| formula | space group | case | functional | remark | result |
|---|---|---|---|---|---|
| self-trapped holes (a peroxide at charge +2) in amorphous InGaZnO4 (cooled at 270 K/ps) | - | - | DD-PBE0 | a learned potential made the glass; not checked against measurements, and a related check on crystals missed | SD of ε(+2/0) over sites at the valence band top 0.20 eV; standard deviation of the (+2/0) charge transition level above the VBM, across sites at the top of the valence band 0.22 eV |
| bare (001)-oriented monoclinic ZrO₂ surface | - | ordered monolayer of the sulfonic acid C10H5F17O3S (R-SO3H → RSO3* + H*, R = 1H,1H,2H,2H-perfluorodecyl, H* on a surface anion), Γ = 2.48 molecules nm⁻², 2/cell | r2SCAN+rVV10 on rev-vdW-DF2 geometries | this kind of calculation missed its lab check; such changes were mostly too negative; the surface may rebuild to a lower form; includes a rearrangement of the surface | work function shift relative to the uncoated surface, from the vacuum potential step in the absence of band bending -0.20 eV |
| hydroxylated α-Al₂O₃(0001) surface with 15.3 bridging OH groups per nm² | - | band of the O-H stretch of OH bonded to two Al (3 modes per cell) at the reacting site after the step O-H* + HfI4 → O-HfI3* + HI, cell area 1.4 nm² | PBEsol | not checked against measurements; the product may have lower forms | integrated IR absorption intensity per cell, polarised along the surface normal 98 km/mol |
| rutile tin(IV) oxide | P4₂/mnm | Cr_Sn, charge 0, spin 1, about D2h symmetry, nucleus: Cr with 6 O at 1.93 to 1.96 Å, part of the defect and with the most spin | r2SCAN on HSE06 geometries | - | spin-up minus spin-down electron count in the atom's Voronoi cell 2.037 electrons |
| a shorted capacitor of polar (Pca21) HfO2 (001) between Ti-ended TiN(111) electrodes | - | 8 cation planes thick, rock-salt TiN strained to fit the film, abrupt single-domain model, polarization counted from cubic fluorite, with 1/2 O added and 1/2 H added for each outermost cation at its top interface, polarized toward the top interface | PBEsol on r2SCAN+rVV10 geometries | not checked against measurements; includes any change in the interface's reconstruction | interfacial OH formation energy relative to the stoichiometric interface, with O₂ and H₂ at 0 K and no corrections -6.22 eV per OH added |
| zinc-blende carborundum | - | nearest-neighbor O_C–C_Si pair, 3C polytype, charge +1, spin 1/2, about C3v symmetry, nucleus: C with 1 C at 1.56 Å and 3 Si at 1.92 to 1.94 Å, 1.56 Å from the atom with the most spin, mean of 3 alike | PBEsol on HSE06 geometries | - | ¹³C isotropic hyperfine parameter a_iso -4.78 MHz; b(¹³C) (where A∥ = a + 2b) 1.50 MHz; spin-up minus spin-down electron count in the atom's Voronoi cell 0.020 electrons |
| amorphous In-Ga-Zn oxide (In:Ga:Zn = 4:1:1) | - | O atom (neighbours Zn at 1.97 Å (which has 5 O), In at 2.05 Å (5 O), In at 2.13 Å (6 O)), defect-free, quenched sample 7, 1 eV broadening, energy scale calibrated to ZnO's measured peak | r2SCAN with half a core hole | such values missed their lab check; a learned potential made the glass | E_onset (O K-edge, σ = 0.25 Mb) 531.07 eV; center of mass of the O K-edge XAS spectrum between 528 and 548 eV 538.49 eV; 1st peak energy in O K-XANES (of 2 peaks) 534.4 eV; energy position of oxygen K-edge XANES peak 2 of 2 537.6 eV |
| hafnium dioxide | Pca2₁ | nearest-neighbor V_O–Sc_Hf pair, charge +2, spin 1/2, on the O site with 3 Hf at a mean 2.10 Å, about C1 symmetry, nucleus: O with 4 Hf at 2.14 to 2.21 Å, 2.69 Å from the atom with the most spin | DD-PBE0 on HSE06 geometries | the electron may be partly the host's own | ¹⁷O isotropic hyperfine coupling constant -2.21 MHz; ¹⁷O dipolar hyperfine coupling T (A∥ = a_iso + 2T) -4.06 MHz; oxygen-17 quadrupole coupling constant (QCC) -1.79 MHz; spin-up minus spin-down electron count in the atom's Voronoi cell 0.020 electrons |